First-principles data

| Compound | System | Functional | Remark | Isotropic part of the 93Nb hyperfine tensor at the atom with the largest spin, charge state -1 [MHz] |
|---|---|---|---|---|
| Nb on Hf's site near the interface of monoclinic HfO2(001) on amorphous SiO2 | 1.0 Å from interface 2 on the m-HfO2 side, 7-fold O-coordinated site | HSE06 | one site in one model; this method missed its lab check | -348.5 |